Computed values

According to DFT (PBEsol), a random distribution of zirconium vacancies in ZrN in Fm-3m, #225 (5.8 per 100 lattice sites, or 12% of the Zr sites) has a smallest nearest-neighbour separation between zirconium atoms of 3.03 angstrom, a smallest separation between any zirconium atom and its nearest nitrogen neighbour of 1.93 angstrom and a smallest nearest-neighbour separation between nitrogen atoms of 2.87 angstrom.
At the DFT (PBEsol) level, randomly placed Zr atoms on Si sites in ZrSi2 in Cmcm (5.9 per 100 lattice sites, or 9% of the Si sites) (remark: the lattice partly rebuilt itself on relaxing) shows a smallest nearest-neighbour separation between zirconium atoms of 2.74 angstrom, a smallest separation between any zirconium atom and its nearest silicon neighbour of 2.49 angstrom and a smallest nearest-neighbour separation between silicon atoms of 2.33 angstrom.